Calculated properties

Calculations on the v_O–v_O center in InGaZnO₄ (P2/m) (no cation disorder, O site with first shell of 3 In + 1 Zn at mean distance 2.12 Å and O site with first shell of 3 In + 1 Zn at mean distance 2.12 Å, net spin moment 1 μB in charge state +1 and 0 μB in charge state 0, charge state 0 being a metastable configuration) with HISS + one-dimensional multiphonon theory with HSE06 coupling (remark: one charge is never the lowest (negative U); other routes probably dominate; such values missed their lab check badly, and real capture can be far faster) yield an electron capture cross section by direct multiphonon emission at 300 K for the defect in charge state +1 of 1.3e-17 cm².
Calculations on interstitial Ru in wurtzite GaN (P63mc) (net spin 1 μB at charge +1 and 0 μB at charge 0, in a metastable form at charge +1) with HSE06 + one-dimensional multiphonon theory (remark: one charge is never the lowest (negative U); the spin is unsure; other routes probably dominate; such values missed their lab check badly, and real capture can be far faster) yield an electron capture cross section by direct multiphonon emission at 300 K for the defect in charge state +1 of 2.8e-15 cm², an electron capture cross section by direct multiphonon emission at 150 K for the defect in charge state +1 of 4.4e-15 cm², an electron capture cross section by direct multiphonon emission at 450 K for the defect in charge state +1 of 2.3e-15 cm², an electron capture coefficient Cn at 300 K by direct multiphonon capture, initial charge state +1 of 7.3e-08 cm³/s and a thermal activation energy of σn near 300 K, electron capture at q = +1 of -0.01 eV.
With r2SCAN + one-dimensional multiphonon theory with HSE06 coupling, we obtain for a Rhᵢ center in β-Si₃N₄ (total magnetization (μB): 1 for q = 0, 0 for q = -1) (remark: the carrier changes its orbital on the way; from an extrapolated curve; other routes probably dominate; such values missed their lab check badly, and real capture can be far faster) a hole capture cross section by direct multiphonon emission at 300 K for the defect in charge state -1 of 8.3e-22 cm².
Calculations on a Pt_Si center in 4H-SiC (P6₃mc) (at the h site of Si, total magnetic moment 3 μ_B for q = -1 and 2 μ_B for q = -2) with DD-r2SCAN + one-dimensional multiphonon theory with HSE06 coupling (remark: such values missed their lab check badly, and real capture can be far faster) yield an electron capture cross section by direct multiphonon emission at 300 K for the defect in charge state -1 of 6.8e-18 cm².
With HSE06 + one-dimensional multiphonon theory, we obtain for Tc replacing Hf in monoclinic hafnium oxide (P2₁/c) (spin state with total moment 2 μB for defect charge +1 and 3 μB for defect charge 0) (remark: from an extrapolated curve; other routes probably dominate; depends on where the coupling is taken; such values missed their lab check badly, and real capture can be far faster) an electron capture cross section by direct multiphonon emission at 300 K for the defect in charge state +1 of 1.3e-23 cm², an electron capture cross section by direct multiphonon emission at 150 K for the defect in charge state +1 of 1.4e-24 cm², an electron capture cross section by direct multiphonon emission at 450 K for the defect in charge state +1 of 1.6e-22 cm², an electron capture coefficient Cn at 300 K by direct multiphonon capture, initial charge state +1 of 1.2e-16 cm³/s and a thermal activation energy of σn near 300 K, electron capture at q = +1 of 0.14 eV.
Calculations on a N_Si center in c-Si (total magnetization (μB): 0 for q = +1, 1 for q = 0) with DD-r2SCAN + one-dimensional multiphonon theory with HSE06 coupling (remark: the carrier changes its orbital on the way; such values missed their lab check badly, and real capture can be far faster) yield a hole capture cross section by direct multiphonon emission at 300 K for the defect in charge state 0 of 2.7e-15 cm².
With HISS + one-dimensional multiphonon theory with HSE06 coupling, we obtain for a C_O center in low quartz (SiO₂) (total magnetization (μB): 2 for q = 0, 1 for q = -1) (remark: from an extrapolated curve; depends on where the coupling is taken; such values missed their lab check badly, and real capture can be far faster) an electron capture cross section by direct multiphonon emission at 300 K for the defect in charge state 0 of 1.2e-19 cm².